DFT (r2SCAN) run on Na₂BiSbSe₄ (P2₁/c, No. 14) finished: energy above the lowest-energy combination of other phases = 16 meV atom⁻¹
r²SCAN+rVV10 run on TeSeO₄ (Pmc2₁, No. 26) finished: energy above the lowest-energy combination of other phases = 24 meV atom⁻¹
r²SCAN+U run on KFe(SeO3)2 (P-3m1) finished: energy above the lowest-energy combination of other phases = 41 meV atom⁻¹
optB86b-vdW run on LaBiTe₃ (R3m, No. 160) (remark: with spin-orbit coupling) finished: energy above the lowest-energy combination of other phases = 122 meV atom⁻¹
r²SCAN+U run on YbCuO₂ (R3̄m, No. 166) finished: energy above the lowest-energy combination of other phases = 8 meV atom⁻¹
DFT (r2SCAN) run on TiTa₁₄V₃C₉ (P3, No. 143) (remark: with spin-orbit coupling) finished: energy above the lowest-energy combination of other phases = 41 meV atom⁻¹
DFT (r2SCAN) run on CaSc₄B₄ON₂ (P3̄m1, No. 164) finished: energy above the lowest-energy combination of other phases = 124 meV atom⁻¹, energy of cohesion = 6.20 eV atom⁻¹, electronic density of states at the Fermi level N(E_F) = 0.22 per eV per atom
DFT (r2SCAN) run on Rh₃Sn₂Bi (P6̄2m, No. 189) finished: energy above the lowest-energy combination of other phases = 13 meV atom⁻¹
r²SCAN+U run on LiAg₃Ni₂O₆ (C2/m, No. 12) finished: energy above the lowest-energy combination of other phases = 9 meV atom⁻¹
DFT (r2SCAN) run on Mn₂Ru₆N (P3̄m1, No. 164) finished: energy above the lowest-energy combination of other phases = 42 meV atom⁻¹, electronic density of states at the Fermi level N(E_F) = 0.69 per eV per atom
r²SCAN+U run on TiNbO4 (C2/c) finished: energy above the lowest-energy combination of other phases = 68 meV atom⁻¹
r²SCAN+rVV10 run on Li₂Ir (P6/mmm, No. 191) (remark: with spin-orbit coupling) finished: energy above the lowest-energy combination of other phases = 64 meV atom⁻¹
DFT (r2SCAN) run on Ba₄PbBi₂SnO₁₂ (R3̄, No. 148) finished: energy above the lowest-energy combination of other phases = 18 meV atom⁻¹, electronic density of states at the Fermi level N(E_F) = 0.11 per eV per atom
r²SCAN+rVV10 run on Ba₄PtSb₂ (I4̄2d, No. 122) (remark: with spin-orbit coupling) finished: energy above the lowest-energy combination of other phases = 55 meV atom⁻¹
r²SCAN+rVV10 run on Ba₈PtHf₇O₂₄ (P3̄m1, No. 164) (remark: with spin-orbit coupling) finished: energy above the lowest-energy combination of other phases = 31 meV atom⁻¹
DFT (r2SCAN) run on sodium disilicate (I4₁, No. 80) finished: energy above the lowest-energy combination of other phases = 38 meV atom⁻¹
DFT (r2SCAN) run on Ac₄SbS₃ (C2/m, No. 12) finished: energy above the lowest-energy combination of other phases = 32 meV atom⁻¹, electronic density of states at the Fermi level N(E_F) = 0.44 per eV per atom
DFT (r2SCAN) run on SrCdZnSb₂ (P3m1, No. 156) finished: energy above the lowest-energy combination of other phases = 26 meV atom⁻¹
DFT (r2SCAN) run on Zr₁₀Al₉C₁₆ (P6₃/mmc, No. 194) finished: energy above the lowest-energy combination of other phases = 2 meV atom⁻¹, energy of cohesion = 6.73 eV atom⁻¹
vdW-DF3-opt2 run on Rb₄Pd₂PoSe₂S (Pmm2, No. 25) finished: energy above the lowest-energy combination of other phases = 29 meV atom⁻¹
DFT (r2SCAN) run on TiTa₁₀Nb₃C₇ (P3, No. 143) finished: energy above the lowest-energy combination of other phases = 6 meV atom⁻¹
DFT (r2SCAN) run on Mg₂HfZr₃N₆ (C2, No. 5) finished: energy above the lowest-energy combination of other phases = 44 meV atom⁻¹
DFT (r2SCAN) run on Na₆ZnO₄ (P6₃mc, No. 186) finished: energy above the lowest-energy combination of other phases = -7 meV atom⁻¹
hybrid DFT (HSE06) run on Cs₄B₆Sb₁₁ (C2/m, No. 12) (remark: with spin-orbit coupling) finished: energy above the lowest-energy combination of other phases = 42 meV atom⁻¹
r²SCAN+rVV10 run on Cs3BaBi4O12 (Im-3m) finished: energy above the lowest-energy combination of other phases = 26 meV atom⁻¹, electronic density of states at the Fermi level N(E_F) = 0.06 per eV per atom
DFT (r2SCAN) run on LiZn₃ (P3̄m1, No. 164) finished: energy above the lowest-energy combination of other phases = 25 meV atom⁻¹
DFT (r2SCAN) run on Ta₂Si₄O₁₃ (P321, No. 150) finished: energy above the lowest-energy combination of other phases = 93 meV atom⁻¹
HSE06+D3 run on TlBiTeSe (R3m, No. 160) finished: energy above the lowest-energy combination of other phases = 4 meV atom⁻¹
r²SCAN+rVV10 run on MgAl₁₄O₁₈(NO₃)₂(OH)₆ (P1̄, No. 2) finished: energy above the lowest-energy combination of other phases = 36 meV atom⁻¹
DFT (r2SCAN) run on KInBi3P (Pnma) (remark: with spin-orbit coupling) finished: energy above the lowest-energy combination of other phases = 85 meV atom⁻¹
DFT (r2SCAN) run on Re2SiO6 (P-31m) (remark: with spin-orbit coupling) finished: energy above the lowest-energy combination of other phases = 84 meV atom⁻¹
DFT (r2SCAN) run on LaIrB (P2₁/c, No. 14) finished: energy above the lowest-energy combination of other phases = -19 meV atom⁻¹, electronic density of states at the Fermi level N(E_F) = 0.25 per eV per atom